First-principles data

r2SCAN meta-GGA predicts that triclinic Fr2Np3O8(TeO3)2 (space group P-1) has a calculated energy band gap of 1.1 eV.

r²SCAN+rVV10 predicts that monoclinic C5H4CoNO3P (space group P2_1/c) has an electron density-of-states effective mass of 3.3 m₀, a N_c at 300 K of 1.5e+20 cm⁻³, an energy of the next same-spin conduction band above the lowest conduction band of 0.06 eV, a separation between the spin-up and spin-down conduction band minima of 0.13 eV, an effective hole mass of 30 m₀ and a DOS effective mass m*_DOS (holes) of 10 m₀.

r²SCAN+U predicts that triclinic Ba2Cu2FeF12 (space group P-1) has an elastic tensor component C24 of 0.3 GPa, an elastic tensor component C25 of 1.3 GPa, an elastic tensor component C26 of -2.5 GPa, an elastic tensor component C34 of -3.2 GPa, an elastic tensor component C35 of -2.8 GPa and an elastic tensor component C36 of -3.4 GPa.

r2SCAN meta-GGA gives monoclinic Na2Ti6O13 (space group C2/m) an elastic tensor component C11 of 149 GPa, an elastic tensor component C12 of 82.0 GPa, an elastic tensor component C13 of 85.5 GPa, an elastic tensor component C22 of 265 GPa, an elastic tensor component C23 of 97.1 GPa and an elastic tensor component C33 of 283 GPa.